Simulation summary

Zn6In5GaAs6Te6 in Pm; r2SCAN+rVV10; heat of formation -0.44 eV/atom
ReCu2Cl6 in Pnn2, (100)-oriented surface, slab: large; the study of adsorption in HSE06 (starting from r2SCAN+rVV10's structures); energy of adsorption of CO from the Heyd–Scuseria–Ernzerhof (HSE06) functional -0.54 eV